Calculated properties

compound, case, functional, result
TS of the protolysis SiH2Cl2(g) + CH3CH(CH3)OH(g) → SiH2ClOCH(CH3)2(g) + HCl(g), on the singlet surface, ωB97X-D3(BJ), magnitude of the imaginary frequency 183 cm-1; total Hirshfeld charge on the first reactant's atoms -0.26 e
transition state of the gas-phase reaction Al(CH3CH(CH3)O)(CH3)2 + cyclo[OSiH2OSiH2OSiH2OSiH2] → Al(OSiH2OSiH2OSiH2OSiH2OCH(CH3)2)(CH3)2, "singlet path, step 2 of 2; second reactant: a molecular model of a siloxane ring of four Si; surface modeled: silica", ωB97X-D3(BJ), magnitude of the imaginary frequency 80 cm-1; total Hirshfeld charge on the first reactant's atoms 0.09 e
transition state of the gas-phase protolysis Mo(CH2CHCH2)Cp(CO)2 + HCOOH → Mo(HCOO)Cp(CO)2 + CH3CHCH2, on the singlet surface, ωB97X-D3(BJ), magnitude of the imaginary frequency 437 cm-1; Mo-H distance (additional bond between the two reactants) 2.10 Å; Mo-H Mayer bond order (additional bond between the two reactants) 0.20; total Hirshfeld charge on the first reactant's atoms 0.51 e
transition state of the gas-phase reaction MoOF4 + cyclo[NHSiH2NHSiH2] → Mo(cyclo[NSiH2NHSiH2])(OH)F4, singlet path; second reactant: a molecular model of a silazane ring of two Si; surface modeled: silicon nitride, ωB97X-D3(BJ), magnitude of the imaginary frequency 1117 cm-1; total Hirshfeld charge on the first reactant's atoms 0.01 e
transition state of the gas-phase ligand exchange MoCp2Cl2 + AlH3 → MoHCp2Cl + AlH2Cl, on the singlet surface, ωB97X-D3(BJ), magnitude of the imaginary frequency 582 cm-1; Mo-Al distance (additional bond between the two reactants) 3.59 Å; Mo-Al Mayer bond order (additional bond between the two reactants) 0.14; total Hirshfeld charge on the first reactant's atoms 0.36 e
oxidative addition (OA) saddle point of the gas-phase reaction RhH(CO)3 + H2 → RhH3(CO)3, step 1 of 2 on the singlet surface, ωB97X-D3(BJ), magnitude of the imaginary frequency 129 cm-1; total Hirshfeld charge on the first reactant's atoms 0.00 e
transition state of the gas-phase ligand metathesis of MoF6 with AlI3 yielding MoF5I and AlFI2, step 2 of 2 on the singlet surface, ωB97X-V, magnitude of the imaginary frequency 46 cm-1; total Hirshfeld charge on the first reactant's atoms -0.06 e
transition state for MoO2Br2 + C6H5OH → MoO2(OC6H5)Br + HBr in the gas phase, "singlet path; second reactant: a molecular model of a phenolic hydroxyl; surface modeled: an oxidised carbon mask, or a resist", ωB97X-D3(BJ), magnitude of the imaginary frequency 689 cm-1; total Hirshfeld charge on the first reactant's atoms -0.03 e
transition state of the gas-phase ligand metathesis of MoCl5 with BH3 yielding MoHCl4 and BH2Cl, "doublet path, step 2 of 2", ωB97X-D3(BJ), magnitude of the imaginary frequency 144 cm-1; total Hirshfeld charge on the first reactant's atoms -0.04 e; net spin population on the first reactant's atoms 1.02
"gas-phase transition structure for abstraction by H from RhH(CO)4, forming Rh(CO)4 and H2", on the doublet potential energy surface, ωB97X-D3(BJ), magnitude of the imaginary frequency 403 cm-1; total Hirshfeld charge on the first reactant's atoms -0.02 e; net spin population on the first reactant's atoms 0.14
TS of the protolysis SiH2Cl2(g) + HCl(g) → SiHCl3(g) + H2(g), on the singlet surface, ωB97X-D3(BJ), magnitude of the imaginary frequency 922 cm-1; Si-H distance (additional bond between the two reactants) 1.79 Å; Si-H Mayer bond order (additional bond between the two reactants) 0.21; total Hirshfeld charge on the first reactant's atoms 0.12 e
transition state for MoOCl4 + HOSiH2OSiH2OH → MoO(OSiH2OSiH2OH)Cl3 + HCl in the gas phase, singlet path; second reactant: a molecular model of a pair of neighbouring silanols; surface modeled: silica, ωB97X-D3(BJ), magnitude of the imaginary frequency 907 cm-1; total Hirshfeld charge on the first reactant's atoms 0.07 e
the transition state of the gas-phase insertion TiCl4 + SiCl2 → Ti(SiCl3)Cl3, singlet path, ωB97X-D3(BJ), magnitude of the imaginary frequency 25 cm-1; total Hirshfeld charge on the first reactant's atoms 0.07 e
transition state of the gas-phase abstraction Ru(cymene)(chd) + OH → Ru(cyclo[C(C(CH3)2)CHCHC(CH3)CHCH])(chd) + H2O, "doublet path; chd: 1,3-cyclohexadiene, cymene: p-cymene", ωB97X-D3(BJ), magnitude of the imaginary frequency 1568 cm-1; Ru-O distance (additional bond between the two reactants) 2.14 Å; Ru-O Mayer bond order (additional bond between the two reactants) 0.45; total Hirshfeld charge on the first reactant's atoms 0.15 e; net spin population on the first reactant's atoms 0.94
transition state of the gas-phase reaction RuCp2 + Si(OH)4 → Ru(OSi(OH)3)Cp + CpH, "singlet path; second reactant: a molecular model of a silanol, in a model with no Si-H; surface modeled: silica", ωB97X-D3(BJ), magnitude of the imaginary frequency 1244 cm-1; total Hirshfeld charge on the first reactant's atoms 0.23 e
transition state of the gas-phase oxidative addition Ru(tmm)(CO)2 + Si2H6 → Ru(SiH3)2(tmm)(CO)2, singlet path; tmm: trimethylenemethane, ωB97X-D3(BJ), magnitude of the imaginary frequency 364 cm-1; total Hirshfeld charge on the first reactant's atoms 0.04 e
transition state of the gas-phase reaction HfCpCl3 + cyclo[OSiH2OSiH2] → Hf(OSiH2OSiH2Cl)CpCl2, singlet path; second reactant: a molecular model of a siloxane ring of two Si; surface modeled: silica, ωB97X-D3(BJ), magnitude of the imaginary frequency 112 cm-1; total Hirshfeld charge on the first reactant's atoms 0.12 e
transition state of the gas-phase reaction MoOF4 + Si(OH)2(OSiH3)2 → MoO(OSi(OH)(OSiH3)2)F3 + HF, singlet path; second reactant: a molecular model of a geminal silanol; surface modeled: silica, ωB97X-V, magnitude of the imaginary frequency 719 cm-1; total Hirshfeld charge on the first reactant's atoms -0.04 e
transition state of the gas-phase reaction MoOF4 + SiH(OSiH3)3 → MoH(OSi(OSiH3)3)F4, singlet path; second reactant: a molecular model of a hydride; surface modeled: silica, ωB97X-D3(BJ), magnitude of the imaginary frequency 217 cm-1; Mo-Si distance (additional bond between the two reactants) 2.87 Å; Mo-Si Mayer bond order (additional bond between the two reactants) 0.27; total Hirshfeld charge on the first reactant's atoms -0.02 e
transition state of the gas-phase oxygen transfer Rh(acac) + N2O → RhO(acac) + N2, triplet path; acac: acetylacetonate, ωB97X-D3(BJ), magnitude of the imaginary frequency 57 cm-1; Rh-N distance (additional bond between the two reactants) 2.02 Å; Rh-N Mayer bond order (additional bond between the two reactants) 0.66; total Hirshfeld charge on the first reactant's atoms 0.38 e; net spin population on the first reactant's atoms 1.21
the transition state of the gas-phase abstraction MoO2I2 + H → MoO2I + HI, doublet path, ωB97X-D3(BJ), magnitude of the imaginary frequency 44 cm-1; Mo-H distance (additional bond between the two reactants) 1.89 Å; Mo-H Mayer bond order (additional bond between the two reactants) 0.37; I-H distance (additional bond between the two reactants) 2.27 Å; I-H Mayer bond order (additional bond between the two reactants) 0.14; total Hirshfeld charge on the first reactant's atoms -0.03 e
the transition state of the gas-phase silylation SnCl4 + SiH2Cl2 → Sn(SiHCl2)Cl3 + HCl, singlet path, ωB97X-D3(BJ), magnitude of the imaginary frequency 1314 cm-1; Sn-H distance (additional bond between the two reactants) 1.99 Å; Sn-H Mayer bond order (additional bond between the two reactants) 0.20; total Hirshfeld charge on the first reactant's atoms -0.11 e
"gas-phase transition structure for abstraction by H from MoO2Br2, forming MoO2Br and HBr", on the doublet potential energy surface, ωB97X-D3(BJ), magnitude of the imaginary frequency 315 cm-1; Mo-H distance (additional bond between the two reactants) 1.88 Å; Mo-H Mayer bond order (additional bond between the two reactants) 0.50; total Hirshfeld charge on the first reactant's atoms 0.00 e; net spin population on the first reactant's atoms 0.73
the transition state of the gas-phase addition VOCl3 + BH3 → VH(BH2O)Cl3, "singlet path, step 2 of 2", ωB97X-D3(BJ), magnitude of the imaginary frequency 124 cm-1; total Hirshfeld charge on the first reactant's atoms -0.14 e